Calculated properties

bare wurtzite ZnO(10-10), ordered monolayer of the carboxylic acid C13H26O2 (R-COOH → RCOO* + H*, R = dodecyl, H* on a surface anion), 3-molecule cell, 4.47 molecules/nm²
functional: rev-vdW-DF2
remark: not checked against measurements
ΔE_rxn per molecule (vs uncoated surface + gas, negative if favourable): -2.89 eV
grafting energy per unit area from the vapour onto the ungrafted surface (negative = favourable): -12.9 eV/nm²

bare tetragonal SrTiO3(001), SrO-ended, ordered monolayer of the alcohol C4H10O (R-OH → RO* + H*, R = butyl, H* on a surface anion), 4.95 molecules per nm², 3 per cell
functional: optB88-vdW on rev-vdW-DF2 geometries
remark: not checked against measurements
ΔE_rxn per molecule (vs uncoated surface + gas, negative if favourable): -1.66 eV

clean Pt(111) single-crystal surface, ordered monolayer of the carboxylic acid C13H26O2 (R-COOH → RCOO* + ½ H2, R = dodecyl), 2-molecule cell, 4.28 molecules/nm²
functional: rev-vdW-DF2
remark: not checked against measurements
ΔE_rxn per molecule (vs uncoated surface + gas, negative if favourable): -1.23 eV
grafting energy per unit area from the vapour onto the ungrafted surface (negative = favourable): -5.3 eV/nm²
bare-surface work function Φ0: 5.99 eV

bare rutile SnO2(110), ordered monolayer of the phosphonic acid C12H11O3P (R-PO(OH)2 → RPO3H* + H*, R = biphenyl-4-yl, H* on a surface anion), 3.11 molecules per nm², 2 per cell
functional: BEEF-vdW on rev-vdW-DF2 geometries
remark: not checked against measurements; sensitive to the slab's thickness; a proton has passed between the heads, so the equation gives their average form
ΔE_rxn per molecule (vs uncoated surface + gas, negative if favourable): -3.22 eV